1. V6Mo (R-3), (11-20) surface, 16.7 Å film: hybrid DFT (HSE06) electron work function 4.15 eV
2. Sn$_2$Al$_3$CoSc$_3$ (P-62m, No. 189), (10-10) face, 12.0 Å film: r2SCAN+rVV10 electron work function 3.89 eV
3. Nb$_2$Ti$_3$ (I4/mmm, No. 139), (0 0 1) face, 7.3 Å film: rev-vdW-DF2 electron work function 3.54 eV
4. Cu$_2$Pt$_3$W (P4/mmm, No. 123), (1 1 0) face, 7.8 Å film: hybrid DFT (HSE06) electron work function 4.97 eV